First-principles data

ZrVSi in #129
functional: the relaxation of a second structure type (r2SCAN)
calculated Kohn–Sham gap change on transformation to the half-Heusler phase: 0.00 eV
volume difference of the half-Heusler phase relative to the original structure: 13.7 %

RhPdAs in #129
functional: the relaxation of a second structure type (r2SCAN)
calculated Kohn–Sham gap change on transformation to the half-Heusler phase: 0.00 eV
volume difference of the half-Heusler phase relative to the original structure: 3.1 %